| crystal | space group | case | method | result |
|---|---|---|---|---|
| tetragonal AgAlCd<sub>2</sub>Te<sub>4</sub> | I-42m | temperature: 300, carriers: electrons, doping: 19 | DFT-r2SCAN | AMSET n-type PF_best/PF_worst at 300 K and the optimal doping for the best axis 1.0; maximum figure of merit zT under electron doping at 300 K using an assumed lattice thermal conductivity 0.17; deformation potential constant E<sub>1</sub> for electrons 5.5 eV; high-frequency dielectric constant ε<sub>∞</sub> used in the AMSET calculation 7.5; static permittivity entered in the AMSET transport calculation 10.3; ħω_po 20 meV |
| tetragonal ordered Mg<sub>0.5</sub>Cd<sub>0.5</sub>Se | P-4m2 | temperature: 300, carriers: electrons, doping: 19 | DFT-r2SCAN | AMSET n-type PF_best/PF_worst at 300 K and the optimal doping for the best axis 1.1; maximum figure of merit zT under electron doping at 300 K using an assumed lattice thermal conductivity 0.13; deformation potential constant E<sub>1</sub> for electrons 3.3 eV; high-frequency dielectric constant ε<sub>∞</sub> used in the AMSET calculation 5.2 |
| monoclinic GaInO<sub>4</sub>Zn | C2/m | temperature: 300, carriers: electrons, doping: 19 | DFT-r2SCAN | AMSET n-type PF_best/PF_worst at 300 K and the optimal doping for the best axis 1.1; maximum figure of merit zT under electron doping at 300 K using an assumed lattice thermal conductivity 0.09; deformation potential constant E<sub>1</sub> for electrons 5.8 eV; high-frequency dielectric constant ε<sub>∞</sub> used in the AMSET calculation 4.1; static permittivity entered in the AMSET transport calculation 11.9; ħω_po 66 meV |